Computed values

According to DD-PBE0 on HSE06 geometries, the Fe_Ga–H_i complex in wurtzite gallium nitride (charge 0, spin 2, about Cs symmetry, nucleus: Ga with 4 N at 1.94 to 1.96 Å, 2.93 Å from the atom with the most spin, mean of 2 alike) has an e²qQ/h for ⁶⁹Ga of -3.23 MHz and an atomic spin population (Voronoi partitioning) of 0.009 electrons.

According to B2GP-PLYP-D3(BJ)//ωB97X-D3(BJ), the gas-phase dissociative electron attachment e⁻ + WCl5(NHMe) → WCl5 + NHMe⁻ (remark: not checked against measurements) has a minimum energy thermochemically required for the reaction at 0 K of 2.17 eV.

According to BEEF-vdW on rescaled rev-vdW-DF2 geometries, Pt substituting for one Mo atom 4.0 Å beneath the stepped Mo(321) surface (remark: the same calculation in rev-vdW-DF2 missed its lab check on pure metals) has a substitutional energy of Pt at the Mo site (μ_Pt and μ_Mo from the pure solids) of 0.35 eV.

According to r2SCAN+rVV10, the reaction Si-H + H2S → Si-SH + H2 of one molecule with one Si-H bond in hydrogenated amorphous silicon carbon nitride (SiCN:H) with 39 at.% H (model composition Si36N22C28H54) (at one 1.5 Å bond picked for a low product, with the attacked Si bonded to 1 H, 1 N and 2 C, and the leaving H to 1 Si) (remark: not checked against measurements; the glass is a bond-switching model) has an energy of the molecular precursor state relative to the gas-phase molecule plus the empty glass of -0.44 eV.

According to r2SCAN+rVV10//rev-vdW-DF2, the reaction N(CH3)2* → CH3NCH2* + H* on Co/Si-terminated CoSi(100) (remark: not checked against measurements; the slab's lower magnetic state isn't used) has a reaction energy E_rxn, non-interacting separate adsorbates of 0.19 eV.

According to ωB97X-D3(BJ), gaseous AlH(NiPr2)⁻ (singlet, anion of: (diisopropylamido)hydridoaluminium) has a zero-point energy of 5.456 eV.

According to ωB97M-V//r2SCAN+rVV10, the reaction N-H* + Si2H6 → N-SiH2(SiH3)* + H2 on non-crystalline Si3N4 with 4.3 surface NH2 and 4.3 surface NH per square nanometer (slab cell with a surface area of 1.16 nm²) (remark: not checked against measurements; its edge-sharing tetrahedra may be unusually reactive; one patch of a glass that a learned potential made; the slab has a lower form) has an adsorbed-product state energy with respect to the isolated reactants of -0.75 eV, a ΔE, separated reactants → separated products of -0.67 eV and an energy cost of desorbing the volatile by-product of 0.07 eV.

According to DFT-HSE06, the Au_Si–B_Si complex in diamond cubic silicon (charge 0, spin 1, about C1 symmetry, nucleus: Si with 3 Si at 2.34 to 2.37 Å and 1 Au at 2.49 Å, 4.07 Å from the atom with the most spin) (remark: the ground state is unsure) has an atomic spin population (Voronoi partitioning) of 0.252 electrons, a site-projected net spin of s character (PAW sphere) of 0.016 electrons, a net p-electron spin within the atom's projector augmented-wave sphere of 0.090 electrons and a d-orbital spin population in the atom's PAW sphere of 0.003 electrons.